DFT results

rev-vdW-DF2 run on reaction TiCpNCl2* → TiCpNCl* + Cl* on N/Ti-terminated TiN(100) finished: dTS(Ti-Cl), breaking bond = 2.71 Å, abs(ν_imag) at the TS, rigid slab = 25 cm⁻¹, net QTAIM charge on the adsorbate in the transition state = -1.16 e, ZPE(TS) − ZPE(reactant state) = 0.00 eV
rev-vdW-DF2 run on the reaction TiCpCl* → Ti(Cp)* + Cl* on Al-terminated γ-TiAl(110) finished: dTS(Ti-Cl), breaking bond = 3.38 Å, abs(ν_imag) at the TS, rigid slab = 66 cm⁻¹, net QTAIM charge on the adsorbate in the transition state = -0.40 e, ZPE(TS) − ZPE(reactant state) = -0.02 eV
rev-vdW-DF2 run on reaction of Ti(N(CH3)2)2Cl2* with Al(C2H5)2* to form Ti(N(CH3)2)2Cl* and Al(C2H5)2Cl* on Al-terminated Al3Ti(110) finished: dTS(Ti-Cl), breaking bond = 3.63 Å, length of the forming Cl-Al bond in the transition state = 2.45 Å, abs(ν_imag) at the TS, rigid slab = 56 cm⁻¹, net QTAIM charge on the adsorbate in the transition state = -1.71 e, ZPE(TS) − ZPE(reactant state) = -0.02 eV
rev-vdW-DF2 run on reaction Ti(N(CH3)2)2Cl2* + SiI3* → Ti(N(CH3)2)2Cl* + SiClI3* on Si-terminated C54-TiSi2(111) (remark: a lower path, on which other bonds change too, may exist; further bonds break past the saddle) finished: dTS(Ti-Cl), breaking bond = 3.49 Å, length of the forming Cl-Si bond in the transition state = 2.65 Å, abs(ν_imag) at the TS, rigid slab = 7 cm⁻¹, net QTAIM charge on the adsorbate in the transition state = -1.38 e, ZPE(TS) − ZPE(reactant state) = -0.05 eV